Calculated properties

## Sr3Pd2Cu in P-3m1, no. 164, (01-12) facet
r2SCAN results
E_vac − EF: 2.39 eV

## LiPd2Sn in Fm-3m, (110) surface
r2SCAN results
E_vac − EF: 4.24 eV

## NaSc2Te4 in P2/m, no. 10, (001) facet
r2SCAN results
E_vac − EF: 3.89 eV

## BaGe3 in P63/mmc, no. 194, (10-10) facet
r2SCAN results
E_vac − EF: 2.11 eV

## ZrPd2Be3 in P6/mmm, (20-21) surface
r2SCAN+rVV10 results
E_vac − EF: 4.21 eV

## YAl3Ge3 in R-3, no. 148, (11-23) facet
r2SCAN results
E_vac − EF: 3.91 eV

## MgTiB4 in Pmmm, no. 47, (021) facet
r2SCAN results
E_vac − EF: 4.04 eV

## CsPd2P2 in I4/mmm, no. 139, (102) facet
r2SCAN results
E_vac − EF: 3.94 eV